Computed values

Q: What does AM05 give for monoclinic ordered Ba<sub>0.25</sub>Sr<sub>0.75</sub>CaSn (space group Pm) (remark: doubtful: it includes the strain energy of another functional's geometry)?
A: The enthalpy of mixing ΔH<sub>mix</sub> from the Pnma end members BaCaSn and SrCaSn is 2.158 meV per atom.